{"formula": "monoclinic HfO2", "case": "nitrogen interstitial neighboring the hydrogen interstitial, μ_tot(q = +1) = 1 μB, μ_tot(q = 0) = 0 μB, q = +1 in a metastable atomic configuration", "xc": "HISS", "remark": "one charge is never the lowest (negative U); this method missed its lab check", "(+1/0) charge transition level above the VBM [eV]": 1.91, "(+1/0) charge transition level below the CBM [eV]": 4.66}
{"formula": "4H-SiC", "sg": "P6_3mc", "case": "hydrogen interstitial neighboring a carbon vacancy defect, charge-state-specific ground-state geometry", "xc": "r²SCAN", "remark": "not checked against measurements", "(+1/0) charge transition level above the VBM [eV]": 1.60, "pressure derivative of the (+1/0) level position above the valence-band maximum [meV/GPa]": 0, "pressure coefficient of E_C − ε(+1/0) [meV/GPa]": 2}